First-principles data

[DFT-PBE] Re₄Y₂SiGeC₂ (space group Amm2, orthorhombic): mean distance from Ge to its 6 nearest neighbours = 2.541 Å
[SevenNet-0 (machine-learned potential)] alpha-SnS(010), 6.0 Å slab: surface energy = 0.3 J/m2